Calculated properties

| formula | symmetry | system | experiment | functional | remark | result |
|---|---|---|---|---|---|---|
| D022 NbPd3 | I4/mmm | Si substituting for Pd (site 1 of 2), 16.7% Si | - | SCAN | - | mean density of states in a window of roughly ±0.4 eV centred on E_F 0.598 states/eV per atom |
| tetragonal SrPd4Si2 | P4_2/mnm | - | - | r²SCAN+SOC | doubtful: it includes the strain energy of another functional's geometry | formation energy from the elements -0.7 eV atom⁻¹ |
| Ca2RuRhO6 | C2/m | (110) surface, 11.9 Å film | - | BEEF-vdW | doubtful | net magnetic moment μ 0.0 μB/atom |
| (11-20)-oriented trigonal NiAuSnBi surface | P3m1 | 8.4 Å thick layer | - | HISS | - | WF 4.6 eV |
| orthorhombic InGaAl3P5 | Imm2 | - | - | MACE-MPA-0+D3(BJ) (machine-learned potential) | without LO-TO splitting | highest Γ-point phonon frequency 450 cm-1 |
| orthorhombic ScAgTiSe4 | Imma | - | - | r²SCAN | - | cell volume per atom 24 Å³/atom |
| monoclinic Sn2Ge2SeTe3 | Cm | - | - | PBE0 | doubtful | theoretical energy gap 1.1 eV |
| (110)-oriented monoclinic La2Ti2O7 surface | C2/m | 5.8 Å thick layer | bulk La2Ti2O7 (P21): optical gap = 4.0 eV | HSE06 | - | theoretical energy gap 5.1 eV |
| orthorhombic Ca2SnO4 | Pbam | In-on-Ca substitution, substitution level 1/8 | - | BLYP | doubtful: it includes the strain energy of another functional's geometry | substitutional energy 5.1 eV |
| Cs2MoOCl5 | I4mm | (100) surface, 14.3 Å film | - | HSE06 | - | γ_surf 0.1 J m-2 |
| (010)-oriented monoclinic La3PtCu surface | C2/m | 8.1 Å thick layer | - | HSE06 | - | theoretical energy gap 0.0 eV |
| orthorhombic In8PCAs6 | Amm2 | middle one of the dopant pairs | - | r²SCAN | doubtful: the reference from which the result counts may be unsound | E_int of the pair (< 0 for attraction) -0.093 eV |
| tetragonal ScZn2Ge | P4/mmm | neutral vacancy on the Ge sublattice, 32-atom host supercell | - | r²SCAN | - | mean density of states in a window of roughly ±0.4 eV centred on E_F 0.361 states/eV per atom |
| cubic ScMnFe4 | F-43m | Al-on-Fe substitution, substitution level 1/16 | - | HSE06 | - | mean density of states in a window of roughly ±0.4 eV centred on E_F 0.577 states/eV per atom; spin polarisation of the electronic states near the Fermi level -42.23 %; cell spin magnetic moment 54.98 Bohr magnetons; maximum local spin moment 4.245 Bohr magnetons |
| (10-10)-oriented trigonal Sr2CdO3 surface | P-3m1 | 15.4 Å thick layer | - | LDA | doubtful: it includes the strain energy of another functional's geometry | γ_surf 1.4 J m-2 |
| MgPb3S4 | C2/m | As substituting for S (site 4 of 5), 1 in 24 | - | WC | - | theoretical HOMO-LUMO energy gap ΔE_HL 0.000 eV |
| (110)-oriented cubic MnRu2Sn surface | Fm-3m | 6.5 Å thick layer | - | HSE06 | not the ground state | WF 4.3 eV |
| TiRuFeGe | F-43m | Tl substituting for Ge, 1 in 8 | - | HSE06 | doubtful: it includes the strain energy of another functional's geometry | substitutional energy 3.5 eV |
| orthorhombic Sc2Ni2Zn | Immm | - | - | GGA-PBEsol | - | mean density of states in a window of roughly ±0.2 eV centred on E_F 0.638 states/eV per atom; VRH shear modulus G 45.09 GPa; E_VRH 120.0 GPa; Poisson's ratio (Hill) 0.330; isotropic aggregate V_P 5.487 km/s; transverse acoustic velocity v_T in polycrystalline form 2.762 km/s |
| (110)-oriented orthorhombic CaBiO2I surface | Cmcm | 5.2 Å thick layer | - | HSE12 | - | theoretical energy gap 4.5 eV |
| trigonal Ba6Mg6AsP5H6 | P31m | - | - | PBEsol+D3 | doubtful: it includes the strain energy of another functional's geometry | mixing enthalpy with respect to P3m1 BaMgAsH and P3m1 BaMgPH 0.401 meV/atom |
| trigonal WMo5N3 | P3m1 | neutral vacancy on the W sublattice, 36-atom host supercell | - | r²SCAN | - | mean density of states in a window of roughly ±0.4 eV centred on E_F 0.551 states/eV per atom |
| Co3In2O8 | C2/m | neutral In vacancy, 26-atom cell | - | r²SCAN+rVV10 | - | mean density of states in a window of roughly ±0.4 eV centred on E_F 0.335 states/eV per atom; spin polarisation of the electronic states near the Fermi level -71.79 %; cell spin magnetic moment 5 Bohr magnetons; maximum local spin moment 0.621 Bohr magnetons |
| Au4In3SnSb4 | Cm | neutral Sn-on-Sb antisite (site 2 of 4), 36-atom cell, from the pure elements | - | HSE06 | doubtful: it includes the strain energy of another functional's geometry | defect formation enthalpy ΔH_f -0.3 eV |